Calculated properties

Calculations on the reaction Si-CH3 + H2O → Si-OH + CH4 of one molecule with one Si-CH3 bond in OSG (SiCOH) with one methyl group per three Si atoms (modeled as Si30C10O55H30) (at one 1.83 Å bond picked for a low transition state, with the attacked Si bonded to 3 O and 1 C, and the leaving C to 3 H and 1 Si at angles of 110°, 111° and 112° to the bond) with r2SCAN+rVV10 (remark: not checked against measurements; the glass is a bond-switching model) yield an energy of the pre-reaction complex relative to the gas-phase molecule and the bare glass of -0.02 eV.

Calculations on the reaction Si-H + HCl → Si-Cl + H2 of one molecule with one Si-H bond in a-SiCN:H (39 at.% H, Si36N22C28H54) (at one 1.5 Å bond picked as typical, with the attacked Si bonded to 1 H, 1 N and 2 C, and the leaving H to 1 Si) with r2SCAN on r2SCAN+rVV10 geometries (remark: not checked against measurements; the glass is a bond-switching model) yield an energy of the pre-reaction complex relative to the gas-phase molecule and the bare glass of -0.23 eV.

With r2SCAN+rVV10, we obtain for the reaction P-O + NH3 → P-NH2 + H-O of one molecule with one P-O bond in Si32P4O74 model of phosphosilicate glass with one phosphorus atom per eight silicon atoms (at one 1.58 Å bond picked for a low transition state, with the attacked P bonded to 4 O, and the leaving O to 2 P at an angle of 132° to the bond) (remark: not checked against measurements; the glass is a bond-switching model; other bonds change too) an energy of the pre-reaction complex relative to the gas-phase molecule and the bare glass of -0.78 eV.

With r2SCAN+rVV10, we obtain for the reaction Si-N + HF → Si-F + H-N of one molecule with one Si-N bond in Si44N62H26 supercell representing amorphous SiN:H with 20 at% H (at one 1.8 Å bond picked as typical, with the attacked Si bonded to 4 N, and the leaving N to 3 Si at angles of 113° and 140° to the bond) (remark: not checked against measurements; the glass is a bond-switching model) an energy of the pre-reaction complex relative to the gas-phase molecule and the bare glass of -0.28 eV.

Calculations on the reaction Si-O + HF → Si-F + H-O of one molecule with one Si-O bond in a-MgSiO3 (at one 1.61 Å bond picked as typical, with the attacked Si bonded to 4 O, and the leaving O to 2 Si and 1 Mg at angles of 126° and 130° to the bond) with r2SCAN+rVV10 (remark: not checked against measurements; a learned potential made the glass; other bonds change too; the search is unsure in glasses with a metal) yield an energy of the pre-reaction complex relative to the gas-phase molecule and the bare glass of -0.26 eV.

With PBE0-D3(BJ) on r2SCAN+rVV10 geometries, we obtain for the reaction Si-C + H2O → Si-OH + H-C of one molecule with one Si-C bond in hydrogen-free a-SiOC containing 9 at.% carbon (Si42C10O64 cell) (at one 1.87 Å bond picked as typical, with the attacked Si bonded to 2 O and 2 C, and the leaving C to 4 Si at angles of 101°, 105° and 127° to the bond) (remark: not checked against measurements; the glass is a bond-switching model) an energy of the pre-reaction complex relative to the gas-phase molecule and the bare glass of 0.13 eV.

Calculations on the reaction Si-Si + HF → Si-F + H-Si of one molecule with one Si-Si bond in amorphous Si40O70 cell representing SiOₓ at x = 1.75 (at one 2.29 Å bond picked for a low transition state, with the attacked Si bonded to 3 O and 1 Si, and the leaving Si to 3 O and 1 Si at angles of 100°, 109° and 120° to the bond) with rev-vdW-DF2 on r2SCAN+rVV10 geometries (remark: not checked against measurements; the glass is a bond-switching model) yield an energy of the pre-reaction complex relative to the gas-phase molecule and the bare glass of 0.27 eV.

Calculations on the reaction Al-O + H2O → Al-OH + H-O of one molecule with one Al-O bond in a-Zr2Al2O7 (at one 1.82 Å bond picked as typical, with the attacked Al bonded to 5 O, and the leaving O to 1 Al and 2 Zr at angles of 108° and 136° to the bond) with r2SCAN+rVV10 (remark: not checked against measurements; a learned potential made the glass; other bonds change too; the search is unsure in glasses with a metal) yield an energy of the pre-reaction complex relative to the gas-phase molecule and the bare glass of 1.09 eV.

With r2SCAN+rVV10, we obtain for the reaction Si-C + NH3 → Si-NH2 + H-C of one molecule with one Si-C bond in OSG network (SiCOH) of composition Si32C16O48H32 whose bridging units are 25% CH2 (at one 1.87 Å bond picked as typical, with the attacked Si bonded to 2 O and 2 C, and the leaving C to 2 H and 2 Si at angles of 108°, 108° and 120° to the bond) (remark: not checked against measurements; the glass is a bond-switching model) an energy of the pre-reaction complex relative to the gas-phase molecule and the bare glass of -0.26 eV.

With r2SCAN on r2SCAN+rVV10 geometries, we obtain for the reaction Si-N + HCl → Si-Cl + H-N of one molecule with one Si-N bond in amorphous SiOCN with 11 at.% H (Si40O40N18C10H14 model) (at one 1.69 Å bond picked for a low transition state, with the attacked Si bonded to 2 O and 2 N, and the leaving N to 1 H and 2 Si at angles of 117° and 135° to the bond) (remark: not checked against measurements; the glass is a bond-switching model) an energy of the pre-reaction complex relative to the gas-phase molecule and the bare glass of -0.29 eV.

With PBE0-D3(BJ) on r2SCAN+rVV10 geometries, we obtain for the reaction Si-Si + H2O → Si-OH + H-Si of one molecule with one Si-Si bond in amorphous hydrogenated silicon-rich nitride (SiN:H) with 13 atomic percent hydrogen (simulation cell Si52N56H16) (at one 2.5 Å bond picked as typical, with the attacked Si bonded to 3 N and 1 Si, and the leaving Si to 3 N and 1 Si at angles of 81°, 109° and 133° to the bond) (remark: not checked against measurements; the glass is a bond-switching model) an energy of the pre-reaction complex relative to the gas-phase molecule and the bare glass of -0.70 eV.

With PBE0-D3(BJ) on r2SCAN+rVV10 geometries, we obtain for the reaction Si-C + HF → Si-F + H-C of one molecule with one Si-C bond in a-SiC:H (42 at.% H, Si40C44H60) (at one 1.9 Å bond picked for a low transition state, with the attacked Si bonded to 4 C, and the leaving C to 4 Si at angles of 86°, 121° and 122° to the bond) (remark: not checked against measurements; the glass is a bond-switching model) an energy of the pre-reaction complex relative to the gas-phase molecule and the bare glass of -0.32 eV.

With PBE0-D3(BJ) on r2SCAN+rVV10 geometries, we obtain for the reaction Si-O + HCl → Si-Cl + H-O of one molecule with one Si-O bond in a-SiO2 (at one 1.62 Å bond picked as typical, with the attacked Si bonded to 4 O, and the leaving O to 2 Si at an angle of 142° to the bond) (remark: not checked against measurements; a learned potential made the glass) an energy of the pre-reaction complex relative to the gas-phase molecule and the bare glass of -0.34 eV.

Calculations on the reaction Si-O + H2O → Si-OH + H-O of one molecule with one Si-O bond in amorphous Hf2Si2O5N2 (at one 1.7 Å bond picked as typical, with the attacked Si bonded to 3 O and 1 N, and the leaving O to 2 Si and 1 Hf at angles of 121° and 127° to the bond) with rev-vdW-DF2 on r2SCAN+rVV10 geometries (remark: not checked against measurements; a learned potential made the glass; other bonds change too; the search is unsure in glasses with a metal) yield an energy of the pre-reaction complex relative to the gas-phase molecule and the bare glass of 0.16 eV.

Calculations on the reaction P-O + H2O → P-OH + H-O of one molecule with one P-O bond in Si28B6P4O75 glass (a borophosphosilicate with Si, B and P in the atomic proportions 14:3:2) (at one 1.56 Å bond picked as typical, with the attacked P bonded to 4 O, and the leaving O to 1 P and 1 Si at an angle of 147° to the bond) with rev-vdW-DF2 on r2SCAN+rVV10 geometries (remark: not checked against measurements; the glass is a bond-switching model; other bonds change too) yield an energy of the pre-reaction complex relative to the gas-phase molecule and the bare glass of -0.60 eV.

Calculations on the reaction Si-C + H2O → Si-OH + H-C of one molecule with one Si-C bond in amorphous SiBCN with 8 at.% H (Si28B24N54C8H10 model) (at one 1.82 Å bond picked for a low transition state, with the attacked Si bonded to 3 N and 1 C, and the leaving C to 1 B and 2 Si at angles of 106° and 133° to the bond) with r2SCAN+rVV10 (remark: not checked against measurements; the glass is a bond-switching model; other bonds change too; this glass's gap and easiest reactions may be those of defects; counted from a lower form of the glass) yield an energy of the pre-reaction complex relative to the gas-phase molecule and the bare glass of -0.70 eV.

Calculations on the reaction B-O + H2O → B-OH + H-O of one molecule with one B-O bond in BSG oxide with a 4:15 B-to-Si atomic ratio (simulation cell Si30B8O72) (at one 1.36 Å bond picked as typical, with the attacked B bonded to 3 O, and the leaving O to 1 B and 1 Si at an angle of 125° to the bond) with PBE0-D3(BJ) on r2SCAN+rVV10 geometries (remark: not checked against measurements; the glass is a bond-switching model) yield an energy of the pre-reaction complex relative to the gas-phase molecule and the bare glass of -0.37 eV.

With r2SCAN+rVV10, we obtain for the reaction Si-O + H2O → Si-OH + H-O of one molecule with one Si-O bond in organosilicate glass (SiCOH) with CH3/Si = 2/3 (Si27C18O45H54 model) (at one 1.63 Å bond picked as typical, with the attacked Si bonded to 3 O and 1 C, and the leaving O to 2 Si at an angle of 145° to the bond) (remark: not checked against measurements; the glass is a bond-switching model) an energy of the pre-reaction complex relative to the gas-phase molecule and the bare glass of -0.50 eV.

With rev-vdW-DF2 on r2SCAN+rVV10 geometries, we obtain for the reaction Al-N + H2 → Al-H + H-N of one molecule with one Al-N bond in amorphous AlN (at one 1.9 Å bond picked as typical, with the attacked Al bonded to 4 N, and the leaving N to 4 Al at angles of 112°, 116° and 121° to the bond) (remark: not checked against measurements; a learned potential made the glass; the search is unsure in glasses with a metal) an energy of the pre-reaction complex relative to the gas-phase molecule and the bare glass of 1.20 eV.

With PBE0-D3(BJ) on r2SCAN+rVV10 geometries, we obtain for the reaction Na-O + H2O → Na-OH + H-O of one molecule with one Na-O bond in a-Na2Si2O5 (at one 2.48 Å bond picked for a low transition state, with the attacked Na bonded to 4 O, and the leaving O to 1 Si and 3 Na at angles of 96°, 120° and 121° to the bond) (remark: not checked against measurements; a learned potential made the glass; other bonds change too; the search is unsure in glasses with a metal; includes a lasting rearrangement of the glass) an energy of the pre-reaction complex relative to the gas-phase molecule and the bare glass of -1.17 eV.

With r2SCAN on r2SCAN+rVV10 geometries, we obtain for the reaction Si-N + HF → Si-F + H-N of one molecule with one Si-N bond in a-SiCN:H (21 at.% H, Si46N32C26H28) (at one 1.73 Å bond picked as typical, with the attacked Si bonded to 2 N and 2 C, and the leaving N to 3 Si at angles of 121° and 122° to the bond) (remark: not checked against measurements; the glass is a bond-switching model; this glass's gap and easiest reactions may be those of defects) an energy of the pre-reaction complex relative to the gas-phase molecule and the bare glass of -0.24 eV.

With r2SCAN on r2SCAN+rVV10 geometries, we obtain for the reaction Si-O + H2O → Si-OH + H-O of one molecule with one Si-O bond in a-HfSiO4 (at one 1.59 Å bond picked for a low transition state, with the attacked Si bonded to 4 O, and the leaving O to 1 Si and 1 Hf at an angle of 117° to the bond) (remark: not checked against measurements; a learned potential made the glass; other bonds change too; the search is unsure in glasses with a metal) an energy of the pre-reaction complex relative to the gas-phase molecule and the bare glass of -1.55 eV.

Calculations on the reaction Hf-O + CH3OH → Hf-OCH3 + H-O of one molecule with one Hf-O bond in a-HfO2 (at one 2.2 Å bond picked as typical, with the attacked Hf bonded to 8 O, and the leaving O to 3 Hf at angles of 103° and 144° to the bond) with r2SCAN on r2SCAN+rVV10 geometries (remark: not checked against measurements; a learned potential made the glass; other bonds change too; the search is unsure in glasses with a metal) yield an energy of the pre-reaction complex relative to the gas-phase molecule and the bare glass of 2.82 eV.

Calculations on the reaction Si-O + HF → Si-F + H-O of one molecule with one Si-O bond in a-Si4O5N2 (at one 1.61 Å bond picked as typical, with the attacked Si bonded to 2 O and 2 N, and the leaving O to 2 Si at an angle of 167° to the bond) with rev-vdW-DF2 on r2SCAN+rVV10 geometries (remark: not checked against measurements; a learned potential made the glass) yield an energy of the pre-reaction complex relative to the gas-phase molecule and the bare glass of -0.31 eV.

With rev-vdW-DF2 on r2SCAN+rVV10 geometries, we obtain for the reaction In-O + H2O → In-OH + H-O of one molecule with one In-O bond in a-InGaZnO4 (at one 2.12 Å bond picked for a low transition state, with the attacked In bonded to 6 O, and the leaving O to 1 Zn and 2 In at angles of 116° and 138° to the bond) (remark: not checked against measurements; a learned potential made the glass; other bonds change too; the search is unsure in glasses with a metal) an energy of the pre-reaction complex relative to the gas-phase molecule and the bare glass of 0.00 eV.

With rev-vdW-DF2 on r2SCAN+rVV10 geometries, we obtain for the reaction Si-CH3 + NH3 → Si-NH2 + CH4 of one molecule with one Si-CH3 bond in carbon-doped oxide (SiCOH) with one CH3 per Si (amorphous Si22C22O33H66 model) (at one 1.84 Å bond picked for a low transition state, with the attacked Si bonded to 3 O and 1 C, and the leaving C to 3 H and 1 Si at angles of 110°, 111° and 113° to the bond) (remark: not checked against measurements; the glass is a bond-switching model) an energy of the pre-reaction complex relative to the gas-phase molecule and the bare glass of -0.07 eV.

Calculations on the reaction Al-O + HF → Al-F + H-O of one molecule with one Al-O bond in a-Al2SiO5 (at one 1.75 Å bond picked as typical, with the attacked Al bonded to 4 O, and the leaving O to 3 Al at angles of 93° and 146° to the bond) with rev-vdW-DF2 on r2SCAN+rVV10 geometries (remark: not checked against measurements; a learned potential made the glass; the search is unsure in glasses with a metal) yield an energy of the pre-reaction complex relative to the gas-phase molecule and the bare glass of -0.47 eV.

With r2SCAN+rVV10, we obtain for the reaction Si-OH + HCl → Si-Cl + H2O of one molecule with one Si-OH bond in non-crystalline SiO2 with 1 mol of OH per 6 mol of Si (simulation cell Si36O75H6) (at one 1.62 Å bond picked as typical, with the attacked Si bonded to 4 O, and the leaving O to 1 H and 1 Si at an angle of 114° to the bond) (remark: not checked against measurements; the glass is a bond-switching model) an energy of the pre-reaction complex relative to the gas-phase molecule and the bare glass of -0.51 eV.

With r2SCAN on r2SCAN+rVV10 geometries, we obtain for the reaction Si-O + H2 → Si-H + H-O of one molecule with one Si-O bond in fluorine-doped silicate glass (SiOF) with 7 at% F (Si36F8O68 supercell) (at one 1.63 Å bond picked for a low product, with the attacked Si bonded to 4 O, and the leaving O to 2 Si at an angle of 123° to the bond) (remark: not checked against measurements; the glass is a bond-switching model) an energy of the pre-reaction complex relative to the gas-phase molecule and the bare glass of 0.07 eV.

With r2SCAN on r2SCAN+rVV10 geometries, we obtain for the reaction Si-O + HCl → Si-Cl + H-O of one molecule with one Si-O bond in a-Si2N2O (at one 1.64 Å bond picked as typical, with the attacked Si bonded to 1 O and 3 N, and the leaving O to 2 Si at an angle of 126° to the bond) (remark: not checked against measurements; a learned potential made the glass) an energy of the pre-reaction complex relative to the gas-phase molecule and the bare glass of 0.31 eV.

With r2SCAN on r2SCAN+rVV10 geometries, we obtain for the reaction Si-Si + NH3 → Si-NH2 + H-Si of one molecule with one Si-Si bond in a-Si:H with C_H = 10 at.% (simulation cell: H12Si108) (at one 2.45 Å bond picked for a low product, with the attacked Si bonded to 1 H and 3 Si, and the leaving Si to 4 Si at angles of 109°, 119° and 122° to the bond) (remark: not checked against measurements; a learned potential made the glass; other bonds change too; some cells of the glass have a lower form; the energy may include a settling of the glass) an energy of the pre-reaction complex relative to the gas-phase molecule and the bare glass of -1.35 eV.